First-principles data

Sc2Fe2RuAl (space group Cmcm, #63) by r2SCAN meta-GGA -> bulk modulus K 123 GPa
Ir2TlAs2 (space group I4/mmm, #139) by DFT (PBEsol) -> V/N 20.7 Å³/atom
BaPdPtTlIn (space group P4/nmm), (102) surface by r2SCAN meta-GGA -> γ_surf 0.76 J/m^2
Al15Ti8O36(AsO4) (space group Pm, #6) by HSE06 hybrid DFT -> V/N 10.3 Å³/atom
Ti3Hg2B4 (space group P-3m1, #164) by r2SCAN meta-GGA -> shear modulus 75 GPa, Young's modulus E 193 GPa
Ba4GeSiAs8 (space group I-4, #82) by HSE06 hybrid DFT -> calculated smallest valence-to-conduction band separation at the same k-point 1.21 eV
La2Ni3PdSb4 (space group Pccm) by r2SCAN meta-GGA -> V/N 20.8 Å³/atom
CsGa3Zr3Te3 (001) surface (space group Immm, #71) by r²SCAN+rVV10 -> γ_surf 0.32 J/m^2